DFT results

Sc4MnZn3 (P4/mmm) / DFT (r2SCAN) / elastic constant (C11): 114 GPa / elastic constant (C12): 54.0 GPa / elastic constant (C13): 61.9 GPa / elastic constant (C33): 109 GPa / elastic constant (C44): 66.8 GPa / elastic constant (C66): 65.4 GPa